| compound | space group | observed | theory | result |
|---|---|---|---|---|
| orthorhombic TaNbPt3 | Cmcm | - | DFT-PBEsol | VRH shear modulus G 113.8 GPa; Hill-averaged Young's modulus 297.8 GPa; Poisson's ratio νH in the Hill approximation 0.308; isotropic aggregate VP 4.757 km/s; transverse elastic wave velocity in the polycrystal 2.505 km/s; elastic-constant Debye temperature TD 332.8 K |
| tetragonal BaGa4Al3 | P4/mmm | - | PET-OMat-S (machine-learned potential) | VRH shear modulus G 24.60 GPa; Hill-averaged Young's modulus 63.63 GPa; C11 74.21 GPa; C12 46.65 GPa; C13 30.00 GPa; C33 101.0 GPa |
| Pb2SnS2Te | P3m1 | - | PET-MAD-S 1.6 (machine-learned potential) | VRH shear modulus G 23.87 GPa; Hill-averaged Young's modulus 61.64 GPa; C11 77.93 GPa; C12 30.82 GPa; C13 39.04 GPa; C33 69.03 GPa |
| tetragonal CdSiN2 | I-42d | - | DFT-r2SCAN | VRH shear modulus G 96.47 GPa; Hill-averaged Young's modulus 248.1 GPa; C11 311.4 GPa; C12 126.4 GPa; C13 159.9 GPa |
| tetragonal Cs2Na2SeIBr | I4mm | - | DFT-PBEsol | VRH shear modulus G 3.98 GPa; Hill-averaged Young's modulus 10.20 GPa; C11 26.02 GPa; C12 6.56 GPa; C13 5.06 GPa |
| orthorhombic InGa4As4Bi | Imm2 | - | DFT-PBEsol | VRH shear modulus G 30.96 GPa; Hill-averaged Young's modulus 78.97 GPa; Poisson's ratio νH in the Hill approximation 0.275; isotropic aggregate VP 4.116 km/s; transverse elastic wave velocity in the polycrystal 2.292 km/s; elastic-constant Debye temperature TD 258.4 K |
| orthorhombic W3Ge2Si4 | C222 | - | SevenNet-l3i5 (machine-learned potential) | VRH shear modulus G 65.15 GPa; Hill-averaged Young's modulus 177.6 GPa; Poisson's ratio νH in the Hill approximation 0.363; isotropic aggregate VP 5.394 km/s; transverse elastic wave velocity in the polycrystal 2.502 km/s; elastic-constant Debye temperature TD 345.3 K |
| hexagonal FrScTe2 | P63/mmc | - | PET-MAD-S 1.6 (machine-learned potential) | VRH shear modulus G 17.43 GPa; Hill-averaged Young's modulus 43.82 GPa; C11 52.42 GPa; C12 16.11 GPa; C13 18.61 GPa; C33 60.02 GPa |
| monoclinic CaGeAs2O8 | C2/m | - | DFT-PBEsol | VRH shear modulus G 49.34 GPa; Hill-averaged Young's modulus 120.2 GPa; Poisson's ratio νH in the Hill approximation 0.218; isotropic aggregate VP 5.616 km/s; transverse elastic wave velocity in the polycrystal 3.371 km/s |
| monoclinic GaAl2N2P | Cm | - | PET-MAD-S 1.6 (machine-learned potential) | VRH shear modulus G 87.37 GPa; Hill-averaged Young's modulus 219.9 GPa; Poisson's ratio νH in the Hill approximation 0.259; estimated Vickers hardness (empirical correlation) 13.19 GPa; isotropic aggregate VP 8.422 km/s; transverse elastic wave velocity in the polycrystal 4.805 km/s |
| AlLaPtAu | R3m | - | PET-MAD-S 1.6 (machine-learned potential) | VRH shear modulus G 35.63 GPa; Hill-averaged Young's modulus 94.77 GPa; C11 157.1 GPa; C12 76.47 GPa; C13 65.41 GPa; C33 118.5 GPa |
| cubic Pd2Al3Sn | Pn-3m | - | PET-OMAD-S (machine-learned potential) | VRH shear modulus G 39.44 GPa; Hill-averaged Young's modulus 105.1 GPa; highest Γ-point phonon frequency of the simulation cell 272.9 1/cm; excess enthalpy over a mechanical mixture of Fm-3m PdAl2 and Fm-3m PdSn2 8.885 meV atom⁻¹; Poisson's ratio νH in the Hill approximation 0.332; isotropic aggregate VP 5.009 km/s |
| FePt2Zn | P4/mmm | - | PET-OMat-S (machine-learned potential) | VRH shear modulus G 75.23 GPa; Hill-averaged Young's modulus 198.2 GPa; C11 296.0 GPa; C12 100.0 GPa; C13 145.7 GPa; C33 251.9 GPa |
| tetragonal RbK3Ag4Se4 | I4mm | - | DFT-PBEsol | VRH shear modulus G 13.74 GPa; Hill-averaged Young's modulus 35.56 GPa; highest Γ-point phonon frequency of the simulation cell 152.8 1/cm; excess enthalpy over a mechanical mixture of P4/nmm KAgSe and P4/nmm RbAgSe 1.757 meV atom⁻¹; Poisson's ratio νH in the Hill approximation 0.294; isotropic aggregate VP 3.032 km/s |
| orthorhombic ScMo5 | Cmmm | - | PET-OMAD-S (machine-learned potential) | VRH shear modulus G 78.42 GPa; Hill-averaged Young's modulus 208.5 GPa; Poisson's ratio νH in the Hill approximation 0.329; isotropic aggregate VP 5.784 km/s; transverse elastic wave velocity in the polycrystal 2.919 km/s; elastic-constant Debye temperature TD 388.5 K |
| wurtzite InN | - | Debye temperature = 674 K (300 K) | PET-OMAD-S (machine-learned potential) | VRH shear modulus G 48.52 GPa; Hill-averaged Young's modulus 129.3 GPa; Poisson's ratio νH in the Hill approximation 0.333; isotropic aggregate VP 5.305 km/s; transverse elastic wave velocity in the polycrystal 2.654 km/s; elastic-constant Debye temperature TD 355.3 K |